DFT results

r2SCAN+rVV10 run on HgU2I6 (P-31m) finished: magnitude of the spin contribution to the uranium magnetic moment in the presence of SOC = 2.69 Bohr magnetons, total spin moment M_spin with spin–orbit coupling (SOC) = 5.79 μB per formula unit